Computed values

DFT-LDA gives monoclinic Au2CO3 [P21/m, monoclinic] (remark: doubtful: it includes the strain energy of another functional's geometry) a formation enthalpy of -0.58 eV per atom. SCAN+rVV10 predicts that monoclinic Ga2Al2NSb3 [Cm, monoclinic] (remark: doubtful: it includes the strain energy of another functional's geometry) has a formation enthalpy of -0.14 eV per atom. revTPSS gives monoclinic Pd2PtB2 [C2, monoclinic] (remark: doubtful: it includes the strain energy of another functional's geometry) a formation enthalpy of -0.18 eV per atom. PET-OMat-S (machine-learned potential) predicts that monoclinic SnSi4Ge4C [Cm, monoclinic] has a formation enthalpy of 0.21 eV per atom. SCAN gives orthorhombic Ba2SO [Pmma, orthorhombic] (remark: doubtful: it includes the strain energy of another functional's geometry) a formation enthalpy of -2.49 eV per atom. r2SCAN meta-GGA predicts that monoclinic Ba2Cu2PBiO [Cm, monoclinic] has a formation enthalpy of -1.06 eV per atom. HSE06 hybrid DFT gives orthorhombic Pd2Pt6In [Imm2, orthorhombic] a formation enthalpy of -0.28 eV per atom. HSE06 hybrid DFT predicts that tetragonal Cu3Ge [I4/mmm, tetragonal] (remark: doubtful: it includes the strain energy of another functional's geometry) has a formation enthalpy of 0.00 eV per atom.